compound  symmetry  case  method  remark  result
non-crystalline Ga2O3  -  Ga atom (bonded to 4 O; 2.46 Å from the defect) at an O vacancy holding two H (charge +2; as one H on metal and a hydroxyl; the missing O was bonded to 3 Ga; nearest metals Ga at 1.9 Å, Ga at 2.3 Å, Ga at 2.5 Å, Ga at 2.7 Å and Ga at 2.9 Å)  HSE06 on r2SCAN geometries  such values missed their lab check; a learned potential made the glass  gallium-71 quadrupolar coupling C_Q 26.5 MHz
pristine wurtzite ZnO(10-10)  -  surface Zn atom (bonded to 3 O, and to N of the adsorbate; 0.1 Å above the adsorbate-free surface's top heavy atom; one of 2 alike) beside the adsorbed product of the step N2H4 → NHNH2* + H* (N2H4 dissociates at a bond to H), coverage 0.75 per nm²  r2SCAN+rVV10  the product may have lower forms  shortest Zn–O bond length 1.90 Å; longest Zn–O bond length 2.01 Å; Zn–N(ads) bond length 2.05 Å
pristine Co(0001)  -  F atom (bonded to N; one of 3 alike) of intact adsorbed NF3, coverage 1.19 per nm²  r2SCAN ΔSCF on r2SCAN+rVV10 geometries  not checked against measurements; at best metastable, as a reacted form is lower  ΔBE(F 1s) vs. F bonded to N in NF3(g) (adsorbate-free surface work function Φ added) -4.08 eV; F 1s BE shift, initial-state part (adsorbate-free surface WF added, reference: F bonded to N in gas-phase NF3) 0.51 eV; F 1s BE shift due to final-state effects, referenced to F bound to N in NF3 vapor (WF of the adsorbate-free surface added to the BE) -4.59 eV
α-cristobalite SiO2(101) with a single-silanol density of 4.9 nm⁻²  -  band of the Hf-O stretch of O bonded to Al and Hf (mixed with the Al-O stretch of O bonded to Al and Hf; one mode per cell) at the reacting site after the step Al-O-H* + HfCl4 → Al-O-HfCl3* + HCl (earlier: AlMe3 monomer binds at O-H and loses Me as CH4, then H2O replaces the grafted group's Me with OH, releasing CH4 (twice)), 1.6 nm² cell  rev-vdW-DF2  such values missed their lab check in r2SCAN+rVV10; the product may have lower forms  harmonic frequency 921 cm⁻¹
Sb-substituted ZnTe (F-43m, Te-site dopant fraction 6.25%, dopant concentration 1.1×10²¹ cm⁻³)  -  periodic array of neutral dopants, at the undoped r2SCAN+rVV10 lattice, no spin-orbit coupling  LAK on r2SCAN geometries  the same calculation in HSE06 missed its lab check; the mass is rough, as the band is strongly mixed  free-hole optical mass m_opt 0.536 m_0; unscreened plasma frequency 1.69 eV
the gas-phase ligand exchange Mo(CH2CHCH2)Cp(CO)2 + SiH3N(CH3)2 → Mo(N(CH3)2)Cp(CO)2 + SiH3CH2CHCH2  -  -  ωB97M-V//ωB97X-D3(BJ)  not checked against measurements  ΔH of reaction at 298 K 93.4 kJ mol⁻¹; molar Gibbs energy change on reaction at 100 °C and a pressure of 1 bar 86.2 kJ mol⁻¹; molar Gibbs energy change on reaction at 200 °C and a pressure of 1 bar 84.5 kJ mol⁻¹; molar Gibbs energy change on reaction at 300 °C and a pressure of 1 bar 83.0 kJ mol⁻¹; molar Gibbs energy change on reaction at 400 °C and a pressure of 1 bar 81.4 kJ mol⁻¹
reaction IrCl(CO)3* → Ir(CO)3* + Cl* on Si-terminated IrSi(011) (axes b < a < c) precovered with 3.8 N(CH3)2 per nm²  -  1.57 nm² cell  r2SCAN+rVV10//rev-vdW-DF2  the same calculation in rev-vdW-DF2 missed its lab check on clean surfaces' barriers; it may split as it lands  activation energy from the adsorbed reactant 0.04 eV
β-Si3N4(0001) (F: 6.0 nm⁻², NH: 6.0 nm⁻²)  -  etch step (*N)SiF3 + CH3F(g) → *N(CH3) + SiF4(g) (CH3F breaking the last Si-N back bond; once the site has reacted with 2 HF), 1.50 nm² cell  r2SCAN+rVV10  -  final-state length of the newly formed N–C bond 1.48 Å
Si(100)-(2×1):Br with one Br per dimer atom  -  etch step (*Si)2(*SiBr)SiBr + NH3(g) → (*Si)2(*SiBr)Si(NH2) + HBr(g) (NH3 replacing Br), 1.18 nm² cell  transition-state theory on HSE06-D3(BJ)//r2SCAN+rVV10  r2SCAN+rVV10 missed its lab check on barriers; the products lie above the transition state  log10 of the forward rate per vacant site (s⁻¹) from the gas at a reactant partial pressure of 1 Torr and 25 °C -2.5; log10 of the forward rate per vacant site (s⁻¹) from the gas at a reactant partial pressure of 1 Torr and 250 °C -0.5; log10 of the forward rate per vacant site (s⁻¹) from the gas at a reactant partial pressure of 1 Torr and 600 °C 0.8; log10(k/s⁻¹) for barrier crossing from the adsorbed state at 25 °C 3.4; log10(k/s⁻¹) for barrier crossing from the adsorbed state at 250 °C 6.3
pristine Ir(111)  -  C atom (bonded to 3 H and N; one of 8 alike) of intact adsorbed Zr(NMe2)4, coverage 0.98 per nm²  PBEsol ΔSCF on r2SCAN+rVV10 geometries  not checked against measurements  core-level C 1s binding-energy shift (relative to C bonded to 3 H and N in gaseous Zr(NMe2)4, a mean over 8 such atoms, after adding the adsorbate-free surface's work function) -0.61 eV
Ru  Fm-3m  in uniaxial strain normal to (111), lateral lattice held  RPBE  past the first instability in r2SCAN  true tensile stress at 6% strain 28.0 GPa; true tensile stress at 9% strain 36.8 GPa; true tensile stress at 12% strain 42.7 GPa; true tensile stress at 15% strain 46.2 GPa; true tensile stress at 18% strain 47.7 GPa; true tensile stress at 21% strain 47.6 GPa
diamond-cubic germanium  #227  Ce on a lattice site  r²SCAN  the spin is unsure  number of unpaired spins in charge state +1 1; number of unpaired spins in charge state -1 1; μ_Ce in the PAW sphere at defect charge state q = +1 0.96 Bohr magnetons; μ_Ce in the PAW sphere at defect charge state q = -1 0.97 Bohr magnetons